## Hf(NEtMe)4 adsorbed on Si0.5Ge0.5(100), with OH on each dimer's Si and H on its Ge, on alternate sides of the row, adsorbed as the whole molecule, 0.41 per square nanometre
r²SCAN+rVV10 results
remark: one random arrangement of the alloy; at best metastable, as a reacted form is lower in r2SCAN+rVV10
surface distortion energy: 0.26 eV
adsorbate preparation energy: 0.41 eV
adsorbate-slab interaction energy, excluding deformation energies: -1.73 eV
adsorption energy contribution from nonlocal vdW correlation: -0.72 eV

## 3C-silicon carbide, Pt substitutional on Si, 3C polytype, charge +1, spin 1/2, about C1 symmetry, nucleus: C with 4 Si at 1.88 to 1.89 Å, 4.76 Å from the atom with the most spin, mean of 2 alike
DD-PBE0 on HSE06 geometries results
A$_{iso}$(¹³C): 16.9 MHz
axial component b of the carbon-13 hyperfine tensor (A∥ = a + 2b): 2.88 MHz
net spin within the atom's Voronoi cell: 0.027 electrons

## Si(111)–CH$_3$, one impact of a neutral 50 eV Ar atom, 0° incidence, line of flight 1.03 Å from a H atom sitting 2.3 Å above the top and 1.30 Å from another H atom sitting 2.3 Å above the top, T$_{slab}$ = 0 K, depths below the topmost host atom (negative above)
r²SCAN molecular dynamics results
remark: one trajectory, not a mean
potential energy change at 27.5 fs: 5.33 eV
potential energy change at 32.2 fs: 9.30 eV
potential energy change at 54.1 fs: 16.47 eV
potential energy change at 62.1 fs: 28.33 eV
potential energy change at 88.6 fs: 20.72 eV
potential energy change at 187.4 fs: 27.72 eV

## amorphous oxide with a metal composition of In:Ga:Zn = 1:4:1, Ga atom (bonded to 5 O; 3.33 Å from the defect) at an O vacancy holding two H (charge 0; as two H on metals; the missing O was bonded to 3 Ga and 1 Zn; nearest metals Ga at 1.7 Å, Ga at 2.0 Å, Ga at 2.4 Å, Zn at 2.7 Å and Ga at 3.5 Å)
HSE06 on r²SCAN geometries results
remark: such values missed their lab check; a learned potential made the glass
gallium-71 quadrupolar coupling C_Q: -20.9 MHz

## the reaction WOI3* → WI3* + O* on W(110)
harmonic transition-state theory on optB88-vdW//rev-vdW-DF2 results
remark: the same calculation in rev-vdW-DF2 missed its lab check on barriers; a bond is so stretched that an adsorbate may be little more than its pieces; further bonds break past the saddle
log10(k$_{rev}$/s⁻¹) at 300 °C, per site at unit coverages: 4.3

## ligand dissociation on Al/Ru-terminated RuAl(110) (*Ru(cyclo[CH$_2$CHCHCHCHCH])(CO)$_3$ → *Ru(CO)$_3$ + *cyclo[CH$_2$CHCHCHCHCH])
harmonic transition-state theory on optB88-vdW//rev-vdW-DF2 results
remark: the same calculation in rev-vdW-DF2 missed its lab check on barriers; an earlier saddle may be higher
log10(k$_{rev}$/s⁻¹) at 300 °C, per site at unit coverages: 7.4

## m-zirconium dioxide, H–Sc complex (H$_\text{i}$–Sc$_\text{Zr}$), charge -1, spin 1/2, about C1 symmetry, nucleus: O with 4 Zr at 2.16 to 2.28 Å, 3.98 Å from the atom with the most spin
PBEsol on HSE06 geometries results
remark: this charge is never the stable one; the sign means little, as η is near 1
electric quadrupole interaction constant eQV_zz/h of O-17: -0.50 MHz

## interstitial-type O defect near the boundary of non-crystalline HfO$_2$ on non-crystalline Al$_2$O$_3$, z = 1.8 Å into a-HfO$_2$ (z = 0 at interface 1), bonding neighbors: q = +2, 2 Al + 1 O, and q = -2, 4 Al
HSE06 results
remark: one site in one model; the defect moves or rebonds away from this site
net spin magnetic moment in charge state 0: 0.00 Bohr magnetons
O–Al bond length, the shortest bond of the O atom, in charge state 0: 1.770 angstrom
partial charge of the oxygen atom from intrinsic atomic orbitals, charge state 0: -0.85 e

## a Si dangling bond (backed by two N and one O) with added S near the interface of Si4O5N2 on Si(001), 4.1 Å into the amorphous Si4O5N2 from interface 1
TASK results
remark: one site in one model; one charge is only metastable; a lower structure may be missing; the passivant also bonds to other atoms; its rebonding leaves an atom further out short of a bond; the same calculation in HSE06 missed its lab check
(+1/-1) charge transition level above the Si VBM: -0.03 eV

## molybdenum (Mo) in Im$\bar{3}$m, Ni_Mo-C_i pair, supercell of 108 sites, pair distance 1.83 Å, 4 shared host neighbours, C with 5 neighbouring Mo
r²SCAN results
shortest C-Mo interatomic distance: 2.06 angstrom

## reaction AlH3(N(CH3)3)* → AlH3* + N(CH3)3* on Al/Sc-terminated Al3Sc(111) precovered with 2.5 acac per nm², 2.03 nm² cell, acac: acetylacetonate
harmonic transition-state theory on optB88-vdW//rev-vdW-DF2 results
remark: the same calculation in rev-vdW-DF2 missed its lab check on clean surfaces' barriers; it may split as it lands; the barrier may be too high, as the path starts above the reactants' lowest state; may be too fast, as any rise to the separated fragments isn't counted
log10 k$_f$(200 °C) in s⁻¹: -1.1
log10 k$_f$(300 °C) in s⁻¹: 1.4
log10 k$_f$(400 °C) in s⁻¹: 3.1

## HfSiO4 in I41/amd, Ni on Hf's site, charge -2, spin 1, about C2v symmetry, nucleus: Ni with 6 O at 2.07 to 2.20 Å, part of the defect and with the most spin
HSE06 results
remark: transition-metal guests' couplings missed their lab check; much of the isotropic part may be the PAW potential's error; the orbital term is left out, and may be large
⁶¹Ni A-tensor principal value (smallest in magnitude): 61.8 MHz
intermediate-magnitude principal value of the ⁶¹Ni hyperfine tensor: 69.5 MHz
⁶¹Ni principal hyperfine coupling constant (largest in magnitude): 80.4 MHz
core-polarisation contribution to a$_{iso}$(⁶¹Ni): 90.9 MHz

## rutile GeO2 in P42/mnm, N on O's site next to interstitial H, charge +1, Cs symmetry, local vibrational mode: the 2nd highest of 3, a bend or wag of H across its bond to O
PBEsol at r²SCAN's lattice results
harmonic wavenumber: 1256 1/cm

## MgZnO2 in Pmc21, Nb on Zn's site, an ordered alloy
r²SCAN results
remark: the spin is unsure
number of unpaired electrons in the +3 charge state: 0.0
number of unpaired electrons in the +2 charge state: 1
number of unpaired electrons in the +1 charge state: 2
m$_{loc}$(Nb), q = +2, PAW-sphere projection: 0.75 Bohr magnetons
m$_{loc}$(Nb), q = +1, PAW-sphere projection: 1.49 Bohr magnetons

## indium gallium oxide (amorphous, 1 In per 5 Ga), Ga atom (bonded to 5 O at 1.86 to 2.03 Å), no defects, quench #8
r²SCAN with semicore states results
remark: such values missed their lab check; a learned potential made the glass; the sign means little, as η is near 1
gallium-71 quadrupolar coupling C_Q: -12.4 MHz

## bare Ni(111), ordered monolayer of the phosphonic acid C6H7O3P (R-PO(OH)2 → RPO3H* + ½ H2, R = phenyl), 3.85 molecules per nm², 2 per cell
rev-vdW-DF2 results
remark: not checked against measurements; uncertain by about 0.2 μB
adsorption-induced change in the spin magnetic moment of the ferromagnetic slab: 0.2 μB per molecule

## β-Si3N4 in P63/m, Fe on Si's site, in its lowest form at each charge
HSE06 results
remark: the spin is unsure; the supercell may bias an open shell's anisotropy; not checked against measurements
CTL (0/-1) referenced to the valence band edge, cell volume changed hydrostatically by -1.5%: 0.755 eV
CTL (0/-1) referenced to the valence band edge, cell volume changed hydrostatically by +1.5%: 0.741 eV
Fermi level above E$_V$ at which the stable charge state changes between 0 and -1, with -2% biaxial strain in the (001) plane: 0.658 eV
Fermi level above E$_V$ at which the stable charge state changes between 0 and -1, with +2% biaxial strain in the (001) plane: 0.863 eV
ε(0/-1) − E$_{VBM}$ for the lowest-energy orientation under [100] uniaxial stress at -1% strain: 0.736 eV
ε(0/-1) − E$_{VBM}$ for the lowest-energy orientation under [100] uniaxial stress at +1% strain: 0.768 eV

## α-quartz SiO$_2$(0001) with 9.7 geminal silanols per nm², band of the Si-O stretch of OH bonded to Si (3 modes per cell) at the reacting site before the step O-H* + SiMe3(NMe2) → O-SiMe3* + HNMe2, cell area 1.4 nm²
r²SCAN+rVV10 results
mean length of the bonds involved in the stretch: 1.625 angstrom
longitudinal interatomic force constant (Cartesian IFC) of the bond: 26.4 eV/Å²

## amorphous oxide with a metal composition of In:Ga:Zn = 10:1:1, O atom (bonded to 3 In and 1 Zn; 2.77 Å from the defect) at an O vacancy with one H 3.1 Å away (charge -1; as H on metal; the missing O was bonded to 4 In; the metals nearest to the vacant site are In at 1.7 Å, In at 1.9 Å, In at 2.2 Å, In at 3.1 Å and In at 3.7 Å)
r²SCAN results
remark: such values missed their lab check; a learned potential made the glass; it may ionize in a larger cell; metals trap two of the electrons, and in HSE06 such forms are almost never as stable as charge +1
¹⁷O quadrupolar coupling constant C_Q: -2.46 MHz
EFG tensor asymmetry: 0.65

## the gas-phase dissociation SbCl3(NHMe2)⁺ (in loosely held pieces) → SbCl2(NHMe2) + Cl⁺
ωB97M-V//ωB97X-D3(BJ) results
remark: not checked against measurements
dissociation energy D_0: 8.37 eV

## cobalt disilicide (CoSi$_2$) in Fm$\bar{3}$m, Nb hopping between interstitial positions
RPBE on r²SCAN geometries results
remark: not checked against measurements
3D migration barrier: 2.52 eV
transition-state solution energy of Nb, highest saddle, vs. elemental bulk Nb: 2.64 eV

## gallium zinc oxide (amorphous, 1 Ga per 1 Zn), O atom (bonded to 1 Ga and 2 Zn; 3.83 Å from the defect) at interstitial H (charge +1; as a hydroxyl; nearest metals Zn at 2.5 Å, Ga at 2.5 Å, Zn at 2.5 Å, Zn at 2.6 Å and Ga at 2.8 Å)
HSE06 on r²SCAN geometries results
remark: such values missed their lab check; a learned potential made the glass; includes a lasting rearrangement of the glass
¹⁷O quadrupolar coupling constant C_Q: 5.28 MHz

## α-Al2O3 in R-3c, N on O's site, net spin 1 μB at charge +2 and 0 μB at charge +1
DD-r²SCAN results
remark: the spin is unsure
(2+/+) CTL above the VBM: 2.23 eV
(2+/+) CTL below the CBM: 7.92 eV

## (Zn, Ta) co-doped BaZrO$_3$ perovskite (1 Zn and 2 Ta on Zr sites per 8 f.u.), minimum-energy configuration among those examined, no residual stress, sp. gr. P4/mmm
DD-PBE0 on r²SCAN+rVV10 geometries results
remark: not checked against measurements; its symmetry isn't settled
calculated VBM–CBM gap: 4.27 eV

## Cu substituting for W at the coincidence interface of tetragonal WSi$_2$(110) with N-terminated TiN(111), W-site substitutional solute 2.3 Å off the interface plane, 1 solute per 0.71 nm², 4:9 surface-cell ratio, 0.2° in-plane rotation, TiN under 1.2% and 0.4% strain
r²SCAN results
remark: not checked against measurements; an idealized interface, with no sites tried inside the TiN
E$_{seg}$ relative to a substitutional site in bulk WSi$_2$ (negative if bound): -1.42 eV

## pristine Ir(111), band of the antisymmetric Mo-F stretch of F bonded to Ir and Mo (one mode per cell) at the reacting site after the step MoF6 → MoF5* + F*, cell area 1.0 nm²
r²SCAN+rVV10 results
remark: not checked against measurements; the product may have lower forms
IR intensity per cell from the dynamic dipole normal to the surface: 0.0 km/mol

## gallium antimonide (GaSb) in F$\bar{4}$3m, struck Ga lattice atom, 4-fold coordinated by Sb, 144 atoms in the cell, 0 K, knock-on direction ≈3° from [$\bar{1}$$\bar{1}$$\bar{1}$] and 68° from an outward bond vector, Sb atom 4.5 Å ahead and 2.3 Å off that line
r²SCAN molecular dynamics results
remark: not checked against measurements; from the kinematics of one head-on collision with a free atom
minimum hydrogen ion kinetic energy to reach the recoil threshold for any stable defect: 107 eV
minimum helium ion kinetic energy to reach the recoil threshold for any stable defect: 29.4 eV
minimum boron ion kinetic energy to reach the recoil threshold for any stable defect: 13.0 eV
minimum fluorine ion kinetic energy to reach the recoil threshold for any stable defect: 8.97 eV
minimum argon ion kinetic energy to reach the recoil threshold for any stable defect: 6.52 eV
minimum arsenic ion kinetic energy to reach the recoil threshold for any stable defect: 6.05 eV

## entrance-channel complex of the protolysis MoI$_4$(g) + CH$_3$CH(CH$_3$)OH(g) → Mo(CH$_3$CH(CH$_3$)O)I3(g) + HI(g), in the S = 1 spin state
ωB97X-D3(BJ) results
Mo–I distance (bond broken in the reaction): 2.58 angstrom
Mayer bond order of the Mo–I bond broken in the reaction: 1.12
H–O distance (bond broken in the reaction): 0.97 angstrom
Mayer bond order of the H–O bond broken in the reaction: 0.93
Mo-O bond distance (bond that forms during the reaction): 2.25 angstrom
Mayer bond order of the Mo–O bond formed in the reaction: 0.24

## iron-doped AlN, hexagonal BN-like polymorph with planarity enforced, 8.33% cation-site doping, zero pressure, one Al$_{44}$Fe$_4$N$_{48}$ SQS
PBEsol results
remark: not checked against measurements
energy relative to the wurtzite phase: 160.2 meV per formula unit

## ordered Hf$_{0.5}$Zr$_{0.5}$O$_2$ in Pc, vacancy–La complex (V$_\text{O}$–La$_\text{Zr}$), at an O site coordinated by 1 Hf and 2 Zr (mean distance 2.11 Å), magnetic moment 0 μB in charge state -1 and 1 μB in charge state -2
HISS results
remark: one charge is never the lowest (negative U); such values missed their lab check
vertical defect-to-conduction-band transition energy, initial charge -2: 1.44 eV

## CO adsorption on AlN(0001) with F coverage of three quarters relative to the top Al atoms, adsorbed as the whole molecule, 1.00 per square nanometre
ωB97M-V//r²SCAN+rVV10 results
remark: not checked against measurements; the slab has an unscreened polarization field; a bond of the surface opens
adsorbate binding energy E$_b$ (more negative = stronger binding): -0.95 eV

## gallium(III) oxide (Ga$_2$O$_3$) in R$\bar{3}$c, corundum lattice, stretched along [2$\bar{1}$$\bar{1}$0] with full lateral and shear relaxation
PBEsol results
remark: past the first instability in r2SCAN
true stress at 11.9% tensile strain: 24.3 GPa
true stress at 12.5% tensile strain: 24.2 GPa
true stress at 13.1% tensile strain: 23.8 GPa
true stress at 13.8% tensile strain: 23.0 GPa
true stress at 15% tensile strain: 19.4 GPa